With r²SCAN+rVV10//rev-vdW-DF2, we obtain for the N2H4* → 2 NH2* step on Ir(211) bearing an adlayer of 9.1 NH/nm² (1.09 nm² cell) (remark: the same calculation in rev-vdW-DF2 missed its lab check on clean surfaces' barriers; the barrier may be too high, as the path starts above the reactants' lowest state; the saddle has no imaginary mode on a rigid slab; the layer rearranges into a higher form than its reference, and a lower one may exist; the barrier may be too low, as DFT didn't follow the whole path) an activation energy (Ea) relative to the adsorbed reactant state of 1.15 eV and a ΔEa,app (covered − clean), with gas-phase reference states of 1.71 eV. Calculations on solid Ga(C8H7F3NO2)3 (C8H7F3NO2 has SMILES Cc1nc(C=C([O-])C(F)(F)F)oc1C) (molecular crystal, space group Pbca, 8 formula units per primitive cell, hypothetical packing copied from the Al analogue) with rev-vdW-DF2 (remark: this method missed its lab check on differences between like compounds; this functional's sublimation energies depend on the pseudopotentials) yield an energy of sublimation in the static-lattice approximation of 159.3 kJ mol⁻¹, a molar enthalpy of sublimation at T = 298 K, taken as the electronic sublimation energy minus 2RT of 154.3 kJ mol⁻¹, an intermolecular cohesive energy (molecules fixed in their crystal conformation) of 167.4 kJ mol⁻¹ and a conformational energy change from the in-crystal to the relaxed gas-phase geometry of -8.1 kJ mol⁻¹. Calculations on an O atom (bonded to 3 Ga; 2.55 Å from the defect) at an O vacancy holding one H (charge +1; as H on metal; the missing O was bonded to 1 In and 2 Ga; nearest metals Ga at 1.7 Å, In at 2.2 Å, Ga at 2.8 Å, Ga at 3.0 Å and Ga at 3.3 Å) in amorphous In-Ga-O with In:Ga = 1:5 with r2SCAN (remark: such values missed their lab check; a learned potential made the glass; includes a lasting rearrangement of the glass) yield a ¹⁷O C_Q of 4.63 MHz and an electric field gradient asymmetry parameter of 0.54. With LC-ωPBE-D3(BJ)/SMD//B3LYP-D4, we obtain for the aqueous cleavage of the Si-H bond of Si(SiH3)3-H (a cluster model of silicon) by HF (4 further explicit waters, etchant at 1 mol/L, an alternative to the lowest path found, direct path with no adduct) (remark: this method missed its lab check) a Gibbs energy of activation at 25 °C taken as the largest increase from the reactants or any preceding minimum of 102.5 kJ mol⁻¹. Calculations on Sc on Al's site next to a vacancy of N in wurtzite AlN in P63mc (charge 0, spin 1/2, about Cs symmetry, nucleus: Al with 4 N at 1.86 to 1.90 Å, 3.26 Å from the atom with the most spin, mean of 2 alike) with HSE06 (remark: the isotropic part lacks core polarization) yield a ²⁷Al isotropic hyperfine coupling constant of 9.48 MHz and an axial part b of the aluminum-27 hyperfine interaction (A∥ = A_iso + 2b) of 0.79 MHz. Calculations on Re on Ge's site in Ge4SeS3 in P-1 (an ordered alloy, on the 2i site with 2 S + 1 Se neighbours at a mean 2.48 Å) with r²SCAN+rVV10 with HSE06 band edges yield a q_max (stable charge states) of 1 e and a lowest thermodynamically stable charge state of -1 e. With rev-vdW-DF2//r²SCAN+rVV10, we obtain for the reaction MgCl2(N2H4)* + 2 H* (on O) → Mg vacancy holding 2 H + MgCl2(N2H4)(g) at a top Mg atom (originally bonded to 5 O) on clean MgO(100) (1.41 nm² cell) (remark: not checked against measurements; a state may be metastable) an energy to desorb the etch product of 2.78 eV. Calculations on B diffusion along the Σ13 (431)[-111] STGB in bcc Mo with RPBE (remark: the same calculation in r2SCAN missed its lab check) yield a relative energy of substitutional B, referenced to the most stable B state there of 1.09 eV and a relative energy of interstitial B, referenced to the most stable B state there of 0.00 eV. With r2SCAN, we obtain for zirconium nitride (ZrN) in Fm-3m, cubic (in compression along [110], other stresses relaxed) (remark: past the first instability in r2SCAN) an ε_trans (⊥ load, ⊥ [001]) at ε_axial = −30% of 21.0 %. With PBEsol ΔSCF on r²SCAN+rVV10 geometries, we obtain for a surface O atom (bonded to 2 Si, and to Zr of the adsorbate; 1.3 Å below the adsorbate-free surface's top heavy atom) beside reacted Zr(NMe2)4 (split into C6H18FN3Zr (with F from the slab, on O and Si) and C2H6N (on Si)) on α-cristobalite SiO2(101) slab with a surface F density of 4.9 atoms/nm² (coverage 0.61 per nm²) (remark: its lab check passed, but had no case like this; other products may be lower) an O 1s core ionization energy (relative to the vacuum level of the surface with no adsorbate, calibrated using one experimental peak) of 538.70 eV and a XPS chemical shift of O 1s from the substrate component of -0.23 eV. With r²SCAN+rVV10, we obtain for the band of the O-H stretch of weakly hydrogen-bonded OH bonded to two Zn (one mode per cell) at the reacting site before the step O-H* + O-SiH3* → (O)2SiH2* + H2 (earlier: SiH3(NiPr2) binds at O-H and loses NiPr2 as HNiPr2) on amorphous InGaZnO4 with 6.9 OH per nm² (1.2 nm² cell) (remark: such values missed their lab check in r2SCAN+rVV10; one small patch, and a learned potential made the glass; rough for a hydrogen-bonded group) a ν_anh (Morse estimate) of 3499 cm-1. With r²SCAN+rVV10, we obtain for a free-standing (001) film of 6 cation layers cut from antipolar orthorhombic (Pbca) ZrO2 (indexed on a 10.1 × 5.3 × 5.1 Å cell, with 2 × (O replaced by NH) on each face per 53 Å² cell) (remark: not checked against measurements) a cation layer 1 effective coordination number (layers numbered from the surface, mean of top and bottom) of 5.0, a cation layer 2 effective coordination number (layers numbered from the surface, mean of top and bottom) of 6.7 and a cation layer 3 effective coordination number (layers numbered from the surface, mean of top and bottom) of 6.8. With HISS, we obtain for substitutional N on an O site near the amorphous SiO2/amorphous InGaZnO4 interface (5.5 Å into the amorphous SiO2 from interface 1, at a site bonded to 2 Si) (remark: one site in one model; a metastable level in HSE06; the same calculation in HSE06 missed its lab check) a thermodynamic charge-state transition energy (+1/0) measured from the valence band top of amorphous InGaZnO4 of 1.29 eV. With HSE06 on r²SCAN geometries, we obtain for an H atom (of a hydroxyl; nearest O at 0.970 and 2.41 Å; its O has In at 2.21 Å (which has 6 O), In at 2.30 Å (5 O), In at 2.37 Å (6 O)) at interstitial H (charge +1; as a hydroxyl; nearest metals In at 2.6 Å, In at 2.6 Å, In at 2.9 Å, In at 3.4 Å and In at 3.5 Å) in amorphous In-Zn-O with In:Zn = 2:1 (remark: such values missed their lab check, which had only other elements; a learned potential made the glass) a quadrupolar coupling C_Q(²H) of 0.293 MHz and an electric field gradient asymmetry parameter of 0.06. With DD-PBE0 on HSE06 geometries, we obtain for the B–Ti complex (B_Si–Ti_Hf) in HfSiO4 in I41/amd, tetragonal (charge 0, spin 1/2, about Cs symmetry, nucleus: Si with 4 O at 1.62 to 1.64 Å, 3.14 Å from the atom with the most spin) (remark: a lower, rearranged state exists) a Voronoi spin population of the atom of -0.001 electrons. With HSE06, we obtain for Mn at the Al position (Mn_Al) in α-Al2O3 (net spin 4 μB at charge 0 and 5 μB at charge -1) (remark: such values missed their lab check) a relaxation energy in charge state 0, from the equilibrium geometry of charge state -1 of 1.60 eV, an electron–phonon coupling strength (Huang–Rhys factor) in charge state 0, from the geometry of charge state -1 of 26, an effective harmonic phonon energy of the q = 0 potential energy curve in the 0/-1 configuration coordinate diagram of 54 meV, a relaxation energy in charge state -1, from the equilibrium geometry of charge state 0 of 1.71 eV, an electron–phonon coupling strength (Huang–Rhys factor) in charge state -1, from the geometry of charge state 0 of 30 and an effective harmonic phonon energy of the q = -1 potential energy curve in the 0/-1 configuration coordinate diagram of 50 meV. Calculations on Rh at a substitutional site (Rh_Si) in diamond cubic Si in Fd-3m, cubic (charge -1, no free-carrier scattering, 1e20 defects/cm³) with r²SCAN + T-matrix and Boltzmann transport (remark: this method missed its lab check on dopants that give free carriers; rough, as its electronic state depends on the k-points; its structure depends on the supercell's size) yield a mean inverse phonon lifetime at 1 THz from the defect mass difference alone of 0.22 ns⁻¹, a mean inverse phonon lifetime at 1.5 THz from the defect mass difference alone of 1.4 ns⁻¹, a mean inverse phonon lifetime at 2 THz from the defect mass difference alone of 7.0 ns⁻¹, a mean inverse phonon lifetime at 3 THz from the defect mass difference alone of 210 ns⁻¹, a mean inverse phonon lifetime at 4 THz from the defect mass difference alone of 93 ns⁻¹ and a mean inverse phonon lifetime at 6 THz from the defect mass difference alone of 55 ns⁻¹. With HSE06 on r²SCAN geometries, we obtain for a Ga atom (neighbours O at 1.85, 1.86 and 1.88 Å; H at 1.55 Å; nearest metal Zn at 2.98 Å; 1.55 Å from the defect) at interstitial H (charge -1; as H on metal; nearest metals Ga at 1.5 Å, Zn at 2.0 Å, Ga at 3.0 Å, Ga at 3.3 Å and Ga at 3.3 Å) in amorphous Ga-Zn-O with Ga:Zn = 5:1 (remark: such values missed their lab check; a learned potential made the glass; usually not the lowest form at this charge; includes a lasting rearrangement of the glass) a C_Q(⁷¹Ga) of -24.9 MHz and an electric field gradient asymmetry parameter of 0.26. With r2SCAN, we obtain for the F-decorated •Si≡Si_3 center in the near-interface region of a HfSiO4/Si(001) stack (0.7 Å into the Si from interface 1, the upper (001) face of Si against HfSiO4) (remark: one site in one model; the site was built around H, so may be tight; a lower structure may be missing; not checked against measurements) a passivation energy E_pass vs. molecular F2 (EF = Ev + Eg/2 of Si, exothermic if negative) of -4.74 eV and a HF passivation energy E_pass with 1/2 H2 evolved (EF = Ev + Eg/2 of Si, exothermic if negative) of -1.93 eV. With r2SCAN, we obtain for an O atom (bonded to 3 In; 2.95 Å from the defect) at interstitial H (charge -1; as H on metal; nearest metals Zn at 1.7 Å, In at 1.8 Å, In at 2.6 Å, In at 3.3 Å and Ga at 3.7 Å) in amorphous In-Ga-Zn-O (In:Ga:Zn = 3:2:1) (remark: not checked against measurements; a learned potential made the glass; usually not the lowest form at this charge; without the cell's charged background, about 0.2 eV higher per unit of positive charge; with the core hole its sign may differ) an O 1s binding energy shift without final-state effects, relative to the O average in the defect-free film of -0.41 eV and a ΔEB(O 1s, initial state) with respect to the same site in the defect-free cell of 0.04 eV. Calculations on the gas-phase dissociation VO(OEt)3 → VO(OEt)2 + OEt with ωB97M-V//ωB97X-D3(BJ) (remark: not checked against measurements; a structure keeps a stray imaginary mode) yield a bond dissociation energy at 0 K of 3.38 eV. With RPBE//rev-vdW-DF2, we obtain for the reaction Hf(MeCp)N* + H* → HfN* + MeCpH* on Hf/N-terminated HfN(100) (MeCpH: 1-methylcyclopentadiene) (remark: close to its periodic image, so may depend on the cell's size; the path's real top is probably higher; only an estimate, as no saddle converged) an energy barrier measured from the isolated adsorbed reactants of 2.03 eV. With ωB97M-V//ωB97X-D3(BJ) (ωB97X-V for some structures), we obtain for the protonolysis reaction WHCl4(g) + H2(g) → WH2Cl3(g) + HCl(g) (remark: this method missed its lab check on activation energies; strong spin-orbit coupling is left out) an activation enthalpy at 298 K relative to the separated reactants on the doublet surface of 88.2 kJ mol⁻¹. Calculations on the aqueous cleavage of the Si-Si bond of Si(OH)3-SiH2PH2 (a cluster model of phosphorus-doped silicon) by water (3 further explicit waters, in pure water, an alternative to the lowest path found, associative path) with PBE0-D3(BJ)/SMD//B3LYP-D4 (remark: this method missed its lab check) yield a Gibbs energy of activation at 25 °C taken as the largest increase from the reactants or any preceding minimum of 96.2 kJ mol⁻¹.